Computed values

H interstitial defect in amorphous SnO₂ (18 sampled electron trap sites, EF at the CBM) was studied in HISS (remark: a learned potential made the glass; not checked against measurements), where its sites stable in the +1 charge state, as a share of all sites equals 100 %.